{"formula": "HCHO on clean Ir(111)", "case": "molecularly adsorbed at 0.98 per nm²", "xc": "RPBE", "remark": "at best metastable, as a reacted form is lower in r2SCAN+rVV10", "shortest bond from adsorbate C to surface Ir [Å]": 2.11}